Simulation summary

According to HSE06, Pt2Pd2Fe3Co3 (space group Pmm2) (1 + 1 superlattice) (remark: doubtful: it includes the strain energy of another functional's geometry) has a ΔEf of -0.26 eV per atom.

According to r2SCAN, MgAl2Se4 (space group No. 82) has a ΔEf of -1.17 eV per atom.

At the r2SCAN level, Sc6Ru4FeCo (space group No. 47) (1 + 1 superlattice) (remark: doubtful) shows a ΔEf of -0.45 eV per atom.

According to PBEsol, CaYSe2 (space group No. 123) has a ΔEf of -1.94 eV per atom.